{"formula": "V2Co3Pd", "sg": "C2, monoclinic", "xc": "GGA-PBEsol", "average DOS within approximately ±0.2 eV of the Fermi level [states/eV per atom]": 1.342, "DOS spin polarization near E_F [%]": -33.00, "maximum local spin moment [μB]": 0.849}
{"formula": "Co5Al3", "sg": "P3m1, trigonal", "xc": "EAM (force field)", "remark": "doubtful: it relaxed to a cell whose proportions differ from the given one's by over 8%", "atomic volume [Å³ per atom]": 12.9}
{"formula": "AlGa4Sb3As2", "sg": "R3m", "xc": "GGA-PBEsol", "formation energy per atom [eV/atom]": -0.17}
{"formula": "BaMoO4", "sg": "I41/a, tetragonal", "case": "at 16 GPa", "xc": "SCAN", "remark": "doubtful", "directionally averaged hole effective mass (harmonic mean) [mₑ]": 2.704}
{"formula": "Ca2Pt4AgSb3", "sg": "P-4m2", "xc": "GGA-PBEsol", "remark": "without LO-TO splitting", "top zone-centre optical mode [1/cm]": 227}
{"formula": "InBi2S4", "sg": "Pbam, orthorhombic", "xc": "r²SCAN", "atomic volume [Å³ per atom]": 24.8}
{"formula": "CrFe3Te4", "sg": "P-43m, cubic", "case": "-3% biaxial strain in the (001) plane, other dimensions held", "xc": "v2-sregTM", "average DOS within approximately ±0.2 eV of the Fermi level [states/eV per atom]": 1.135, "DOS spin polarization near E_F [%]": -68.36, "maximum local spin moment [μB]": 2.186}
{"formula": "C36H30O6", "sg": "P-1", "xc": "MGGAC", "calculated smallest valence-to-conduction band gap at the same k-point [eV]": 1.532}
{"formula": "C2H12N12O4", "sg": "C2/c, monoclinic", "case": "at 1 GPa", "xc": "HSE06+D3", "calculated smallest valence-to-conduction band gap at the same k-point [eV]": 3.402}
{"formula": "Pd2CuSn", "sg": "Fm-3m, cubic", "xc": "r²SCAN", "formation energy per atom [eV/atom]": -0.39}
{"formula": "Ce2CoIr3B4C2", "sg": "C222", "xc": "r²SCAN", "lattice parameter a [Å]": 5.354, "lattice parameter b [Å]": 10.29, "c [Å]": 5.357, "crystallographic density D_x [g cm⁻³]": 11.06, "mean distance to the closest neighbouring atom [Å]": 1.922}
{"formula": "NaBiS2", "sg": "R-3m, rhombohedral", "xc": "GGA-PBEsol", "formation energy per atom [eV/atom]": -0.77}
{"formula": "Li6TaBiO8", "sg": "Fmm2", "case": "-1% uniaxial strain along [010]", "xc": "HSE", "lattice parameter a [Å]": 12.01, "lattice parameter b [Å]": 12.02, "c [Å]": 8.581, "crystallographic density D_x [g cm⁻³]": 5.999, "mean distance to the closest neighbouring atom [Å]": 1.978, "minimum first-shell distance around Bi [Å]": 2.004}
{"formula": "Pt2In3", "sg": "P-3m1", "xc": "LDA", "average DOS within approximately ±0.2 eV of the Fermi level [states/eV per atom]": 0.240}
{"formula": "ilmenite-type MgGeO3", "sg": "R-3", "case": "-1.5% uniaxial strain along [1-100]", "xc": "LDA", "directionally averaged hole effective mass (harmonic mean) [mₑ]": 1.596}
{"formula": "PbGeBr4", "sg": "C2, monoclinic", "xc": "PET-OMat-S (machine-learned potential)", "remark": "doubtful: it includes the strain energy of another functional's geometry", "formation energy per atom [eV/atom]": -0.88}
{"formula": "CS2", "sg": "P42/mnm, tetragonal", "xc": "optB86b-vdW", "Voigt–Reuss–Hill shear modulus [GPa]": 1.78, "modulus of elasticity (Hill average) [GPa]": 4.86, "elastic constant C11 [GPa]": 6.54, "elastic constant C12 [GPa]": 6.12, "elastic constant C13 [GPa]": 5.04}
{"formula": "C14H18Br2N2Pd", "sg": "P-1", "case": "at 4 GPa", "xc": "r²SCAN+D3(BJ)", "remark": "doubtful", "directionally averaged hole effective mass (harmonic mean) [mₑ]": 3.947}
{"formula": "CaH2F4", "sg": "Fddd, orthorhombic", "xc": "HSE", "formation energy per atom [eV/atom]": -2.74}
{"formula": "Ge2Ga2Te5", "sg": "P-3m1", "xc": "vdW-DF-C09", "average DOS within approximately ±0.2 eV of the Fermi level [states/eV per atom]": 0.354}
{"formula": "ScPd2Ga4", "sg": "R-3m, rhombohedral", "case": "+2% uniaxial strain along [11-20]", "xc": "HSE", "average DOS within approximately ±0.2 eV of the Fermi level [states/eV per atom]": 0.267, "E_strain [meV atom⁻¹]": 2.097, "uniaxial stress (tension positive) [GPa]": 2.145}
{"formula": "CrIn", "sg": "P4/nmm, tetragonal", "xc": "r²SCAN", "remark": "not the ground state; doubtful", "crystallographic density D_x [g cm⁻³]": 8.039, "mean distance to the closest neighbouring atom [Å]": 2.608, "lattice parameter a [Å]": 2.974, "c [Å]": 7.794, "mean distance d_avg of the 14 nearest atoms from the In site [Å]": 3.193}
{"formula": "ZnAl4As4Se", "sg": "R3m", "xc": "GGA-PBEsol", "atomic volume [Å³ per atom]": 22.8}
{"formula": "HfZrTiN3", "sg": "P21/m, monoclinic", "xc": "GGA-PBEsol", "atomic volume [Å³ per atom]": 10.8}